First-principles data

Compound, System, Theory, Remark, Result
wurtzite Zn0.67Mg0.33O with Sr on 16.7% of the cation sites, "stress-free, one quasi-random Zn24Mg16Sr8O48 cell, single domain", r2SCAN meta-GGA, not checked against measurements, elastic stiffness constant C11 155 GPa; elastic stiffness constant C12 96 GPa; elastic stiffness constant C13 89 GPa; elastic stiffness constant C33 158 GPa; elastic stiffness constant C44 34 GPa
polar orthorhombic (Pca21) HfO2 with Sc on 9.38% of the cation sites and V on 9.38% of the cation sites, "stress-free, one quasi-random Hf26Sc3V3O64 cell, single domain, axis 1 the long one and 3 along the polarization as counted from fluorite", HSE06 hybrid DFT, not checked against measurements, elastic stiffness constant C11 287 GPa; elastic stiffness constant C22 361 GPa; elastic stiffness constant C33 373 GPa; elastic stiffness constant C23 122 GPa; elastic stiffness constant C13 73 GPa; elastic stiffness constant C12 104 GPa
wurtzite ZnO co-doped with Na (8.33% of cation sites) and Sc (8.33% of cation sites), "0 GPa, Zn₄₀Na₄Sc₄O₄₈ quasirandom supercell, single configuration, one polar domain", HSE06 hybrid DFT, not checked against measurements, elastic stiffness constant C11 190 GPa; elastic stiffness constant C12 111 GPa; elastic stiffness constant C13 94 GPa; elastic stiffness constant C33 166 GPa; elastic stiffness constant C44 41 GPa
"ZrO₂ (polar orthorhombic, No. 29) doped with Sc and W on 6.25% and 3.12% of the cation sites respectively", "no applied stress, random alloy modelled by one Zr₂₉Sc₂WO₆₄ SQS, single-domain, axis convention: 1 the longest axis, 3 parallel to P on the fluorite-referenced branch", r²SCAN+rVV10, not checked against measurements, elastic stiffness constant C11 353 GPa; elastic stiffness constant C22 378 GPa; elastic stiffness constant C33 368 GPa; elastic stiffness constant C23 121 GPa; elastic stiffness constant C13 100 GPa; elastic stiffness constant C12 135 GPa
wurtzite GaN co-doped with Ca (12.5% of cation sites) and Ge (12.5% of cation sites), "0 GPa, Ga₃₆Ca₆Ge₆N₄₈ quasirandom supercell, single configuration, one polar domain", DFT (PBEsol), not checked against measurements, elastic stiffness constant C11 277 GPa; elastic stiffness constant C12 120 GPa; elastic stiffness constant C13 96 GPa; elastic stiffness constant C33 291 GPa; elastic stiffness constant C44 74 GPa
"HfO₂ (polar orthorhombic, No. 29) doped with Ba and Nb on 6.25% and 12.5% of the cation sites respectively", "no applied stress, random alloy modelled by one Hf₂₆Nb₄Ba₂O₆₄ SQS, single-domain, axis convention: 1 the longest axis, 3 parallel to P on the fluorite-referenced branch", r2SCAN meta-GGA, not checked against measurements, elastic stiffness constant C11 281 GPa; elastic stiffness constant C22 341 GPa; elastic stiffness constant C33 334 GPa; elastic stiffness constant C23 110 GPa; elastic stiffness constant C13 78 GPa; elastic stiffness constant C12 104 GPa
polar o-Hf₀.₇₅Zr₀.₂₅O₂ with 6.25% of the cations replaced by Gd and 1.56% of the O sites left vacant as compensation, "no applied stress, random alloy modelled by one Hf₂₃Zr₇Gd₂O₆₃ SQS, single-domain, axis convention: 1 the longest axis, 3 parallel to P on the fluorite-referenced branch", DFT-LDA, not checked against measurements, elastic stiffness constant C11 399 GPa; elastic stiffness constant C22 390 GPa; elastic stiffness constant C33 379 GPa; elastic stiffness constant C23 133 GPa; elastic stiffness constant C13 132 GPa; elastic stiffness constant C12 165 GPa
wurtzite ZnO co-doped with Na (25% of cation sites) and Al (25% of cation sites), "0 GPa, Zn₂₄Na₁₂Al₁₂O₄₈ quasirandom supercell, single configuration, one polar domain", r2SCAN meta-GGA, not checked against measurements, elastic stiffness constant C11 157 GPa; elastic stiffness constant C12 87 GPa; elastic stiffness constant C13 79 GPa; elastic stiffness constant C33 154 GPa; elastic stiffness constant C44 38 GPa
"HfO₂ (polar orthorhombic, No. 29) doped with La and P on 3.12% and 3.12% of the cation sites respectively", "no applied stress, random alloy modelled by one Hf₃₀LaPO₆₄ SQS, single-domain, axis convention: 1 the longest axis, 3 parallel to P on the fluorite-referenced branch", HSE06 hybrid DFT, not checked against measurements, elastic stiffness constant C11 314 GPa; elastic stiffness constant C22 369 GPa; elastic stiffness constant C33 369 GPa; elastic stiffness constant C23 133 GPa; elastic stiffness constant C13 99 GPa; elastic stiffness constant C12 120 GPa
polar o-HfO₂ with 18.8% of the cations replaced by Eu and 4.69% of the O sites left vacant as compensation, "no applied stress, random alloy modelled by one Hf₂₆Eu₆O₆₁ SQS, single-domain, axis convention: 1 the longest axis, 3 parallel to P on the fluorite-referenced branch", r2SCAN meta-GGA, not checked against measurements; the polar phase is strongly distorted; a more distorted form of the stress-free polar phase is lower, elastic stiffness constant C11 274 GPa; elastic stiffness constant C22 355 GPa; elastic stiffness constant C33 356 GPa; elastic stiffness constant C23 131 GPa; elastic stiffness constant C13 122 GPa; elastic stiffness constant C12 107 GPa
"Hf₀.₅Zr₀.₅O₂ (polar orthorhombic, No. 29) doped with Sc and P on 6.25% and 6.25% of the cation sites respectively", "no applied stress, random alloy modelled by one Hf₁₄Zr₁₄Sc₂P₂O₆₄ SQS, single-domain, axis convention: 1 the longest axis, 3 parallel to P on the fluorite-referenced branch", DFT-LDA, not checked against measurements; linear only in small strains, elastic stiffness constant C11 359 GPa; elastic stiffness constant C22 355 GPa; elastic stiffness constant C33 351 GPa; elastic stiffness constant C23 139 GPa; elastic stiffness constant C13 123 GPa; elastic stiffness constant C12 153 GPa
"HfO₂ (polar orthorhombic, No. 29) doped with Ba and Ta on 3.12% and 6.25% of the cation sites respectively", "no applied stress, random alloy modelled by one Hf₂₉Ta₂BaO₆₄ SQS, single-domain, axis convention: 1 the longest axis, 3 parallel to P on the fluorite-referenced branch", DFT-LDA, not checked against measurements, elastic stiffness constant C11 400 GPa; elastic stiffness constant C22 398 GPa; elastic stiffness constant C33 368 GPa; elastic stiffness constant C23 136 GPa; elastic stiffness constant C13 126 GPa; elastic stiffness constant C12 165 GPa
"V/N co-substituted polar orthorhombic ZrO₂, V at 3.12% of the cation sublattice and N at 1.56% of the anion sublattice", "no applied stress, random alloy modelled by one Zr₃₁VO₆₃N SQS, single-domain, axis convention: 1 the longest axis, 3 parallel to P on the fluorite-referenced branch", HSE06 hybrid DFT, not checked against measurements, elastic stiffness constant C11 316 GPa; elastic stiffness constant C22 391 GPa; elastic stiffness constant C33 390 GPa; elastic stiffness constant C23 128 GPa; elastic stiffness constant C13 90 GPa; elastic stiffness constant C12 120 GPa
polar orthorhombic (Pca21) Hf0.5Zr0.5O2 with Al on 6.25% of the cation sites and P on 6.25% of the cation sites, "stress-free, one quasi-random Hf14Zr14Al2P2O64 cell, single domain, axis 1 the long one and 3 along the polarization as counted from fluorite", r2SCAN meta-GGA, not checked against measurements, elastic stiffness constant C11 251 GPa; elastic stiffness constant C22 308 GPa; elastic stiffness constant C33 328 GPa; elastic stiffness constant C23 119 GPa; elastic stiffness constant C13 84 GPa; elastic stiffness constant C12 86 GPa
"Hf₀.₅Zr₀.₅O₂ (polar orthorhombic, No. 29) doped with Sr and Ta on 6.25% and 12.5% of the cation sites respectively", "no applied stress, random alloy modelled by one Hf₁₃Zr₁₃Ta₄Sr₂O₆₄ SQS, single-domain, axis convention: 1 the longest axis, 3 parallel to P on the fluorite-referenced branch", r²SCAN+rVV10, not checked against measurements, elastic stiffness constant C11 332 GPa; elastic stiffness constant C22 374 GPa; elastic stiffness constant C33 385 GPa; elastic stiffness constant C23 132 GPa; elastic stiffness constant C13 109 GPa; elastic stiffness constant C12 133 GPa
"Hf₀.₅Zr₀.₅O₂ (polar orthorhombic, Pca2_1) co-doped with Gd on 12.5% and Si on 6.25% of cation sites, with charge-compensating vacancies on 3.12% of the O sublattice", "no applied stress, random alloy modelled by one Hf₁₃Zr₁₃Gd₄Si₂O₆₂ SQS, single-domain, axis convention: 1 the longest axis, 3 parallel to P on the fluorite-referenced branch", DFT-LDA, not checked against measurements; a more distorted form of the stress-free polar phase is lower, elastic stiffness constant C11 327 GPa; elastic stiffness constant C22 367 GPa; elastic stiffness constant C33 352 GPa; elastic stiffness constant C23 127 GPa; elastic stiffness constant C13 116 GPa; elastic stiffness constant C12 137 GPa
"HfO₂ (polar orthorhombic, No. 29) doped with Mg and Nb on 3.12% and 6.25% of the cation sites respectively", "no applied stress, random alloy modelled by one Hf₂₉Nb₂MgO₆₄ SQS, single-domain, axis convention: 1 the longest axis, 3 parallel to P on the fluorite-referenced branch", DFT-LDA, not checked against measurements, elastic stiffness constant C11 417 GPa; elastic stiffness constant C22 409 GPa; elastic stiffness constant C33 395 GPa; elastic stiffness constant C23 136 GPa; elastic stiffness constant C13 128 GPa; elastic stiffness constant C12 165 GPa
"polar orthorhombic (Pca21) HfO₂ with Y on 12.5% of the cation sites and compensating vacancies on 3.12% of the O sites, with the dopants filling adjacent cation planes in turn, normal to the polar phase's b axis", "zero stress, Hf₂₈Y₄O₆₂ supercell, single domain, axis 1 ∥ long axis, axis 3 ∥ P (fluorite reference)", DFT-LDA, not checked against measurements, elastic stiffness constant C11 383 GPa; elastic stiffness constant C22 393 GPa; elastic stiffness constant C33 389 GPa; elastic stiffness constant C23 134 GPa; elastic stiffness constant C13 125 GPa; elastic stiffness constant C12 154 GPa
wurtzite GaN with Ca on 4.17% of the cation sites and Sn on 4.17% of the cation sites, "stress-free, one quasi-random Ga44Ca2Sn2N48 cell, single domain", DFT (PBEsol), not checked against measurements, elastic stiffness constant C11 316 GPa; elastic stiffness constant C12 124 GPa; elastic stiffness constant C13 96 GPa; elastic stiffness constant C33 340 GPa; elastic stiffness constant C44 83 GPa
manganese-doped wurtzite ZnO (4.17% of cation sites), "0 GPa, Zn₄₆Mn₂O₄₈ quasirandom supercell, single configuration, one polar domain", HSE06 hybrid DFT, not checked against measurements, elastic stiffness constant C11 210 GPa; elastic stiffness constant C12 120 GPa; elastic stiffness constant C13 105 GPa; elastic stiffness constant C33 216 GPa; elastic stiffness constant C44 42 GPa
wurtzite AlN co-doped with Sr (25% of cation sites) and Ge (25% of cation sites), "0 GPa, Al₂₄Sr₁₂Ge₁₂N₄₈ quasirandom supercell, single configuration, one polar domain", DFT (PBEsol), not checked against measurements, elastic stiffness constant C11 221 GPa; elastic stiffness constant C12 109 GPa; elastic stiffness constant C13 84 GPa; elastic stiffness constant C33 234 GPa; elastic stiffness constant C44 65 GPa
"polar orthorhombic (Pca21) ZrO2 with La on 3.12% of the cation sites, Sc on 3.12% of the cation sites and compensating vacancies on 1.56% of the O sites", "stress-free, one quasi-random Zr30LaScO63 cell, single domain, axis 1 the long one and 3 along the polarization as counted from fluorite", r²SCAN+rVV10, not checked against measurements, elastic stiffness constant C11 359 GPa; elastic stiffness constant C22 360 GPa; elastic stiffness constant C33 359 GPa; elastic stiffness constant C23 117 GPa; elastic stiffness constant C13 108 GPa; elastic stiffness constant C12 139 GPa